PET-OMat-S (machine-learned potential) run on Ti3In (space group I4/mmm) finished: ΔE relative to Pm-3m = -2.37 meV per atom
HSE06 run on PdAg3 (space group I4/mmm, No. 139) (remark: doubtful: it includes the strain energy of another functional's geometry) finished: ΔE relative to Pm-3m = 2.61 meV per atom
rVV10 run on Cu3Ge (space group P63/mmc) (remark: doubtful: it includes the strain energy of another functional's geometry) finished: ΔE relative to Pm-3m = -16.20 meV per atom
RPA@r²SCAN run on ordered Mg0.75Zn0.25O (space group R-3m, No. 166) finished: ΔE relative to Pm-3m = -2.57 meV per atom
WC run on VZn3 (space group Cmcm, No. 63) (remark: doubtful: it includes the strain energy of another functional's geometry) finished: ΔE relative to Pm-3m = 109.3 meV per atom
HSE06 run on PtPd3 (space group Cmmm, No. 65) (remark: doubtful: it includes the strain energy of another functional's geometry) finished: ΔE relative to Pm-3m = -0.08 meV per atom
GFN1-xTB (tight binding) run on Ni3Si (space group P6_3/mmc, No. 194) finished: ΔE relative to Pm-3m = -1.18 meV per atom
r2SCAN run on KTaO3 (space group Pm-3m, No. 221), initial structure: P4mm finished: ΔE relative to Pm-3m = -0.01 meV per atom, polycrystalline Poisson's ratio ν (Hill average) = 0.236, longitudinal sound velocity vl (polycrystalline) = 7.478 km/s, isotropic aggregate VS = 4.398 km/s, Debye temperature from elastic wave velocities = 621.0 K [experiment: Poisson's ratio 0.27, Debye temperature 594 K (cubic perovskite, from elastic constants, low-temperature limit)]
WC run on LuF3 (space group Pm-3m, No. 221), initial structure: R-3c (remark: doubtful: it includes the strain energy of another functional's geometry) finished: ΔE relative to Pm-3m = 0.02 meV per atom
LDA run on Pd3Au (space group I4/mmm, No. 139) (remark: doubtful: it includes the strain energy of another functional's geometry) finished: ΔE relative to Pm-3m = 0.15 meV per atom